Crystal & Theory & Valence offset (film less substrate) [eV] & Conduction offset (film less substrate) [eV] \\
\hline
hexagonal BN(0001) grown on SrAu$_{2}$O$_{4}$(110) & r2SCAN+rVV10 with HSE06 band edges & -0.288 & 2.10 \\